Computed values

PBEsol gives Mg₂CdTe₃ (I4/mmm) a mean density of states in a window of roughly ±0.2 eV centred on E_F of 0.221 states/eV per atom.
BEEF-vdW predicts that MnFe5 (Amm2) has a mean density of states in a window of roughly ±0.2 eV centred on E_F of 1.207 states/eV per atom, a spin polarization near the Fermi level of -1.26 % and a largest on-site spin moment of 0.418 Bohr magnetons.
HSE06 gives zirconium monosulfide (P4/nmm) (uniaxial [100] strain of -1%) a mean density of states in a window of roughly ±0.2 eV centred on E_F of 0.473 states/eV per atom and a mean Fermi velocity ⟨v_F⟩ of 6.170 10⁵ m/s.
WC predicts that MoAg (R-3m) has a mean density of states in a window of roughly ±0.2 eV centred on E_F of 0.767 states/eV per atom and a mean Fermi velocity ⟨v_F⟩ of 5.835 10⁵ m/s.
OFR2 predicts that PtCuPTe2 (Cmc21) (-2% biaxial strain in the (100) plane) has a mean density of states in a window of roughly ±0.2 eV centred on E_F of 0.193 states/eV per atom.
r2SCAN predicts that YZn2Al (Cmcm) has a mean density of states in a window of roughly ±0.2 eV centred on E_F of 0.291 states/eV per atom.
PBEsol predicts that La2Pd3CuGa4 (P-4m2) (-2.4% uniaxial strain along [100]) has a mean density of states in a window of roughly ±0.2 eV centred on E_F of 0.629 states/eV per atom and a uniaxial stress (tension positive) of -1.852 GPa.
SCAN predicts that C54 titanium disilicide (Fddd) (under +0.75% shear between [100] and [001]) has a mean density of states in a window of roughly ±0.2 eV centred on E_F of 0.348 states/eV per atom.
optPBE-vdW gives ZrTaSnSe₆ (Cm) a mean density of states in a window of roughly ±0.2 eV centred on E_F of 0.279 states/eV per atom.
r2SCAN gives Ti₃Cu₅ (Cmmm) a mean density of states in a window of roughly ±0.2 eV centred on E_F of 1.055 states/eV per atom.
r2SCAN predicts that ordered Zr₀.₂₅Ti₀.₇₅Si₀.₇₅Ge₀.₂₅ (Pm) (under +1.8% shear between [100] and [010]) has a mean density of states in a window of roughly ±0.2 eV centred on E_F of 0.359 states/eV per atom, a total energy per atom referenced to zero strain of 1.312 meV/atom and a shear stress τ of 1.462 GPa.
r2SCAN gives Y₂Ru₃Au (R-3m) a mean density of states in a window of roughly ±0.2 eV centred on E_F of 1.049 states/eV per atom.